First-principles data

HSE predicts that HfO10V2W (No. 75) (remark: without LO-TO splitting) has a maximum zone-center phonon frequency (no LO-TO splitting) of 1037 cm^-1.
r²SCAN predicts that wurtzite-stannite CdCu2S4Si (at 5 GPa) (remark: without LO-TO splitting) has a maximum zone-center phonon frequency (no LO-TO splitting) of 551 cm^-1.
PET-MAD-S 1.6 (machine-learned potential) predicts that Ta2Zr5 (No. 139) (remark: without LO-TO splitting) has a maximum zone-center phonon frequency (no LO-TO splitting) of 157 cm^-1.
GAM gives Ca3MgO4 (No. 215) (remark: without LO-TO splitting) a maximum zone-center phonon frequency (no LO-TO splitting) of 459 cm^-1.
BEEF-vdW predicts that NiSn (P63/mmc) (on the lattice of IrSn) (remark: without LO-TO splitting) has a maximum zone-center phonon frequency (no LO-TO splitting) of 153 cm^-1.
r²SCAN predicts that CrB-type tantalum monoboride (-0.75% strain applied along the [001] axis) (remark: without LO-TO splitting) has a maximum zone-center phonon frequency (no LO-TO splitting) of 632 cm^-1.
CHGNet 0.3.0 (machine-learned potential) predicts that CSbSc2 (No. 194) (remark: without LO-TO splitting) has a maximum zone-center phonon frequency (no LO-TO splitting) of 277 cm^-1.
MACE-MPA-0 (machine-learned potential) predicts that PdCuAsO (P4/nmm) (remark: without LO-TO splitting) has a maximum zone-center phonon frequency (no LO-TO splitting) of 449 cm^-1.
HSE06+D3 predicts that AsSSi (No. 2) (+2.4% strain applied along the [100] axis) (remark: without LO-TO splitting) has a maximum zone-center phonon frequency (no LO-TO splitting) of 556 cm^-1.
MACE-MPA-0 (machine-learned potential) gives AuPtRuV (No. 47) ((100) biaxial strain, ε∥ = +3%, ε⊥ = 0) (remark: without LO-TO splitting) a maximum zone-center phonon frequency (no LO-TO splitting) of 174 cm^-1.
r²SCAN gives Mn2S4Sn (No. 65) (under +1.5% shear between [010] and [100]) (remark: without LO-TO splitting) a maximum zone-center phonon frequency (no LO-TO splitting) of 307 cm^-1.
r²SCAN predicts that Ta4NiCo (I422) (remark: without LO-TO splitting) has a maximum zone-center phonon frequency (no LO-TO splitting) of 336 cm^-1.
WC predicts that AgPd2Zn (No. 225) (at 16 GPa) (remark: without LO-TO splitting) has a maximum zone-center phonon frequency (no LO-TO splitting) of 243 cm^-1.
GGA-PBEsol gives Pb2SeTe (No. 166) ((0001) biaxial strain, ε = +1.5%) (remark: without LO-TO splitting) a maximum zone-center phonon frequency (no LO-TO splitting) of 134 cm^-1.
MACE-MPA-0 (machine-learned potential) gives CuGaTe4Zn2 (No. 121) ((100) biaxial strain, ε = +0.8%) (remark: without LO-TO splitting) a maximum zone-center phonon frequency (no LO-TO splitting) of 184 cm^-1.
rev-vdW-DF2 gives AlRh2Sc (No. 225) (in the ScZrRh2 lattice) (remark: without LO-TO splitting) a maximum zone-center phonon frequency (no LO-TO splitting) of 228 cm^-1.